Simulation summary

| crystal | symmetry | functional | result |
|---|---|---|---|
| Ba3Ga2O6 | I4/mmm | hybrid DFT (HSE06) | volume 15.4 Å³ per atom |
| tetragonal ordered CdS<sub>0.2</sub>Se<sub>0.8</sub> | I-4, No. 82 | HISS | electron effective mass 0.14 electron masses |